Task: estimate the HSE06 hybrid DFT result for H interstitial in amorphous In-Si-Zn-O (In:Si:Zn = 3:1:2) (145-atom supercell, sample 1) (remark: a learned potential made the glass; not checked against measurements; the RPA puts such levels lower in energy).
Answer: charge transition level ε(+1/-1) below the CBM using the lowest-energy site of each charge state (-1 state restricted to the hydride) -0.99 eV and (+1/-1) charge transition level below the conduction band minimum, between the most stable site of each charge state -0.75 eV

Q: What does DD-RSH-CAM give for a Cu interstitial defect in ferroelectric NbLiO3 [R3c, No. 161] (remark: a lower state may be missing; less sure for a partly filled d or f shell; the guest may have taken a host atom's site; this method missed its lab check)?
A: The (1+/0) defect level below the bottom of the conduction band is 0.94 eV.

Q: What does DD-PBE0 give for the fluorine-on-oxygen substitutional defect in InGaZnO4 (amorphous, low density, 5.24 g/cm³) (on a host O site, original nearest neighbours Ga (1.86 Å), Ga (1.90 Å), Zn (2.03 Å) and Zn (2.27 Å)) (remark: a learned potential made the glass; not checked against measurements; one site in one model; one of its charges may have a lower form; the ion has left its site, so it's more like an interstitial near a neutral vacancy; includes a lasting rearrangement of the glass)?
A: The (1+/1−) defect level below the bottom of the conduction band is 0.05 eV.

Task: estimate the HISS result for substitutional F on the O site in amorphous Ga-Zn-O (Ga:Zn = 1:2) (O site, first coordination shell in the undefected structure: 2 Ga (1.83, 1.85 Å) + 1 Zn (1.99 Å)) (remark: a learned potential made the glass; not checked against measurements; one site in one model; one of its charges may have a lower form; includes a lasting rearrangement of the glass).
Answer: (1+/1−) defect level below the bottom of the conduction band -0.32 eV

Q: What does DD-PBE0 give for interstitial H in amorphous In-Ti oxide (In:Ti = 5:1) (155-atom sample no. 3) (remark: a learned potential made the glass; not checked against measurements)?
A: The charge transition level ε(+1/-1) below the CBM using the lowest-energy site of each charge state (-1 state restricted to the hydride) is -0.62 eV and the (+1/-1) charge transition level below the conduction band minimum, between the most stable site of each charge state is -0.20 eV.

Q: What does HISS give for H interstitial in amorphous In-W-Zn-O (In:W:Zn = 3:1:2) (averaged across samples) (remark: a learned potential made the glass; not checked against measurements; single trapped electrons weren't searched, and may be lower in hybrids)?
A: The charge transition level ε(+1/-1) below the CBM using the lowest-energy site of each charge state (-1 state restricted to the hydride) is 0.00 eV and the (+1/-1) charge transition level below the conduction band minimum, between the most stable site of each charge state is 0.40 eV.

Task: estimate the DD-PBE0 result for self-trapped holes (a peroxide at charge +2) in amorphous Ga-Zn oxide (Ga:Zn = 2:1) (mean over sites at the top of the valence band) (remark: a learned potential made the glass; not checked against measurements, and a related check on crystals missed).
Answer: (2+/0) defect level below the bottom of the conduction band 3.00 eV and (2+/0) defect level above the top of the valence band 1.44 eV

Q: What does HISS give for an interstitial O2 molecule in amorphous In-Ga oxide (In:Ga = 1:5) (mean over sites beside voids) (remark: a learned potential made the glass; not checked against measurements, and a related check on crystals missed)?
A: The (0/2−) defect level below the bottom of the conduction band is 1.30 eV, the (0/1−) defect level below the bottom of the conduction band is 1.53 eV and the (1−/2−) defect level below the bottom of the conduction band is 1.08 eV.

Task: estimate the HSE06 (relaxed in HSE06) result for interstitial O in amorphous Ga2O3 (at a site where it rests at charge 0 as a peroxide ion, with O bonded to Ga at 1.95 Å, Ga at 1.97 Å, and O bonded to Ga at 1.91 Å, Ga at 2.03 Å) (remark: a learned potential made the glass; not checked against measurements, and a related check on crystals missed; one site in one model; includes a lasting rearrangement of the glass).
Answer: (1−/2−) defect level below the bottom of the conduction band 2.06 eV, (0/2−) defect level above the top of the valence band 1.90 eV and (1−/2−) defect level above the top of the valence band 1.55 eV

Task: estimate the r2SCAN meta-GGA result for interstitial H in amorphous In-Al-Zn oxide (In:Al:Zn = 3:1:2) (154-atom sample no. 6) (remark: a learned potential made the glass; not checked against measurements; the RPA puts such levels lower in energy).
Answer: charge transition level ε(+1/-1) below the CBM using the lowest-energy site of each charge state (-1 state restricted to the hydride) -0.97 eV

Task: estimate the r2SCAN+rVV10 result for Zr on B's site in free-standing monolayer h-BN (remark: the electrons may not be bound; the conduction band edge is a weakly bound state; such values missed their lab check).
Answer: (0/1−) defect level below the bottom of the conduction band 0.37 eV

Task: estimate the HSE06 hybrid DFT result for substitutional F on the O site in amorphous In-Zn-O (In:Zn = 2:1) (on a host O site, original nearest neighbours Zn (1.89 Å), Zn (1.98 Å), In (2.15 Å) and In (2.18 Å)) (remark: a learned potential made the glass; not checked against measurements; one site in one model; one of its charges may have a lower form; includes a lasting rearrangement of the glass).
Answer: (1+/1−) defect level below the bottom of the conduction band -1.36 eV

Q: What does r2SCAN meta-GGA give for an interstitial O2 in amorphous InGaZnO_x (In:Ga:Zn = 1:1:2) (at a site beside a void where it rests at charge 0 as a triplet O2 molecule, with O bonded to Zn at 2.38 Å, Zn at 2.41 Å, and O bonded to no metal) (remark: a learned potential made the glass; not checked against measurements, and a related check on crystals missed; one site in one model)?
A: The (0/2−) defect level below the bottom of the conduction band is 0.42 eV, the (0/1−) defect level below the bottom of the conduction band is 0.34 eV and the (1−/2−) defect level below the bottom of the conduction band is 0.50 eV.

Q: What does r2SCAN meta-GGA give for interstitial H in amorphous In-Ga-Sn oxide (In:Ga:Sn = 4:1:1) (155-atom sample no. 2) (remark: a learned potential made the glass; not checked against measurements; the RPA puts such levels lower in energy)?
A: The charge transition level ε(+1/-1) below the CBM using the lowest-energy site of each charge state (-1 state restricted to the hydride) is -1.31 eV and the (+1/-1) charge transition level below the conduction band minimum, between the most stable site of each charge state is -0.78 eV.

Q: What does DD-PBE0 give for oxygen vacancy in 4:1:1 amorphous In-Ga-Zn oxide (In:Ga:Zn cation ratio) (174-atom supercell, sample 3) (remark: a learned potential made the glass; not checked against measurements)?
A: The (+2/0) charge transition level below the conduction band minimum, between the most stable site of each charge state is -0.04 eV.

Q: What does HSE06 (relaxed in HSE06) give for an O vacancy holding one H in amorphous In-Nb oxide (In:Nb = 5:1) (mean over sites) (remark: a learned potential made the glass; not checked against measurements; the RPA puts such levels lower in energy; single trapped electrons weren't searched, and may be lower in hybrids; some of its traps are shallow in r2SCAN, and may ionise in a larger cell)?
A: The (1+/1−) defect level below the bottom of the conduction band is -0.67 eV and the depth of the ε(+1/-1) transition level below the CBM, after any downhill hop at each charge is -0.90 eV.

Task: estimate the HSE06 hybrid DFT result for N at a substitutional site in trigonal Te (remark: an unsure finite-size correction; spin-orbit coupling matters here, and is left out; may be too deep; this method missed its lab check).
Answer: (0/1−) defect level below the bottom of the conduction band 0.50 eV

Q: What does HSE06 hybrid DFT give for a B-on-Sb substitution in antimonselite (Sb2Se3) (4c site, 6-fold coordinated by selenium, average site–Se distance 2.95 Å) (remark: a charge may not be stable; a lower state may be missing)?
A: The (0/2−) defect level below the bottom of the conduction band is 0.12 eV.

Q: What does r2SCAN meta-GGA give for interstitial O in amorphous In-Ga-Zn oxide (In:Ga:Zn = 2:1:1) (at a site where it rests at charge 0 as a peroxide ion, with O bonded to In at 2.25 Å, In at 2.34 Å, and O bonded to In at 2.23 Å, In at 2.29 Å, In at 2.30 Å) (remark: a learned potential made the glass; not checked against measurements, and a related check on crystals missed; the RPA puts such levels lower in energy; one site in one model; includes a lasting rearrangement of the glass)?
A: The (0/2−) defect level below the bottom of the conduction band is 0.65 eV.

Task: estimate the DD-PBE0 result for a-InGaZnO (In:Ga:Zn = 5:1:3) with one O atom replaced by N (O site, first coordination shell in the undefected structure: 2 Zn (1.91, 1.99 Å) + 1 In (2.25 Å)) (remark: a learned potential made the glass; not checked against measurements, and a related check on crystals missed; one site in one model).
Answer: (1+/1−) defect level below the bottom of the conduction band 0.61 eV

Task: estimate the HSE06 (relaxed in HSE06) result for O_i in a-In2O3 (site hosting a peroxo group at defect charge 0, one O bound to two In (2.16, 2.22 Å) and the other to three In (2.11, 2.33, 2.53 Å)) (remark: a learned potential made the glass; not checked against measurements, and a related check on crystals missed; the RPA puts such levels lower in energy; one site in one model).
Answer: (0/2−) defect level below the bottom of the conduction band 0.71 eV

Q: What does HISS give for interstitial H in amorphous In-W-O with an In/W atomic ratio of 5/1 (165-atom supercell, sample 4) (remark: a learned potential made the glass; not checked against measurements)?
A: The charge transition level ε(+1/-1) below the CBM using the lowest-energy site of each charge state (-1 state restricted to the hydride) is -0.48 eV and the (+1/-1) charge transition level below the conduction band minimum, between the most stable site of each charge state is -0.05 eV.

Q: What does HSE06 hybrid DFT give for an interstitial O2 in amorphous InGaZnO_x (In:Ga:Zn = 1:4:1) (adjacent to a void, where the charge 0 state is a triplet O2 molecule with one O bound to In (2.50 Å) and one bound to no metal) (remark: a learned potential made the glass; not checked against measurements, and a related check on crystals missed; one site in one model)?
A: The (0/2−) defect level below the bottom of the conduction band is 0.90 eV, the (0/1−) defect level below the bottom of the conduction band is 1.01 eV and the (1−/2−) defect level below the bottom of the conduction band is 0.80 eV.

Q: What does r2SCAN meta-GGA give for a-InGaZnO (In:Ga:Zn = 3:1:2) with one O atom replaced by N (O position, pre-defect bond distances (Å): 1.93 (Zn), 2.17 (In), 2.22 (Zn), 2.26 (In)) (remark: a learned potential made the glass; not checked against measurements, and a related check on crystals missed; the RPA puts such levels lower in energy; one site in one model; includes a lasting rearrangement of the glass)?
A: The (1+/1−) defect level below the bottom of the conduction band is 0.24 eV.